Within DFT-PBE, a freestanding sheet of aluminum arsenide (AlAs) is found to have a theoretical lowest direct band-gap energy E_dir of 2.257 eV. ScGaN2 in P3m1, #156 was studied in GW (G0W0 from PBE), where its theoretical lowest direct band-gap energy E_dir equals 2.853 eV.